Calculated properties

Compound, Space group, System, Theory, Remark, Result
L10 IrV, -, "As incorporated on the vanadium sublattice (As_{V}), 1 in 16", r²SCAN, -, density of states within about 0.4 eV of the Fermi level 0.896 states/eV per atom
WP2, C2/m, "V substituting for W, 1 in 12", GGA-PBEsol, -, density of states within about 0.4 eV of the Fermi level 0.326 states/eV per atom
Hf2GaAs3, P-4m2, "Al substituting for Ga, 1 in 8", r2SCAN+SOC, -, density of states within about 0.4 eV of the Fermi level 0.332 states/eV per atom
Al7AgLa2, "P4mm, No. 99", "neutral vacant Al site (VAl) (site 4 of 5), 40-atom cell", HSE, -, density of states within about 0.4 eV of the Fermi level 0.269 states/eV per atom
RuSc2Mg3, "P4/mmm, No. 123", "Li incorporated on the Mg sublattice (LiMg) (next to 12 Mg), 1 in 27", GGA-PBEsol, -, density of states within about 0.4 eV of the Fermi level 0.471 states/eV per atom
W2RuCuAl4, Pmm2, "Zn substituting for Al (next to 6 Al, 2 Cu and 4 W), 1 in 16", rev-vdW-DF2, "doubtful: the cells may differ in a second way, such as a distortion that only some of them made, so their differences needn't come from the stated change", density of states within about 0.4 eV of the Fermi level 0.526 states/eV per atom
Ni3VZr2, "R-3m, No. 166", "neutral vacant Zr site (Va_{Zr}), 24-atom cell", GGA-PBEsol, -, density of states within about 0.4 eV of the Fermi level 1.223 states/eV per atom; spin polarisation near the Fermi level 1.16 %; net spin moment of the cell 0.854 μB; largest spin moment on one atom 0.140 μB
Hf5TiC2N4, C2/m, "Zr substituting for Hf (site 2 of 3), 20% Zr", r²SCAN, -, density of states within about 0.4 eV of the Fermi level 0.276 states/eV per atom
AuNiCa2N, "P4/mmm, No. 123", "neutral Au antisite on the Ni site (AuNi), 30-atom cell", mBEEF, -, density of states within about 0.4 eV of the Fermi level 0.466 states/eV per atom
PtRu4, "P6_3/mmc, No. 194", "Pd incorporated on the Pt sublattice (PdPt), 12.5% Pd", r2SCAN+SOC, -, density of states within about 0.4 eV of the Fermi level 0.912 states/eV per atom
Nb2HfSnS8, "P2/m, No. 10", "neutral vacant Nb site (VNb) (site 1 of 2), 24-atom cell", optB86b-vdW, "doubtful: the cell, or its vacuum, may be too small for this result", density of states within about 0.4 eV of the Fermi level 0.470 states/eV per atom
Ni5PtCoFe5, "Cm, No. 8", -, GGA-PBEsol, -, density of states within about 0.4 eV of the Fermi level 0.998 states/eV per atom; spin polarisation near the Fermi level -43.90 %; largest spin moment on one atom 2.665 μB; energy of mixing from Fe5Pt2Ni5 and Fe5Co2Ni5 in the C2/m structure -0.443 meV/atom